formula	space group	functional	mean atomic volume [Å³/atom]
trigonal Cd1 Cl6 Ni2	P-31m, trigonal	r2SCAN+U+rVV10	21.6
trigonal Fe1 O9 Sr3 Tc2	P-3m1, trigonal	r2SCAN+U	12.2
tetragonal As1 La1 P1 Pd2	P4/nmm, tetragonal	DFT (r2SCAN)	18.8
monoclinic Ag1 Cl5 Mn1 Rb1	C2/c, monoclinic	r2SCAN+U+rVV10	27.7
monoclinic Se3 Sn2 Te1 Y6	C2/m, monoclinic	r2SCAN+rVV10	26.8
monoclinic Ca1 S4 Y4	C2/m, monoclinic	DFT (r2SCAN)	23.2
monoclinic Cl6 Fe2 Pd1	C2/c, monoclinic	r2SCAN+U+rVV10	23.8
triclinic C17H11Br2NO2	P-1, triclinic	r2SCAN+rVV10	10.7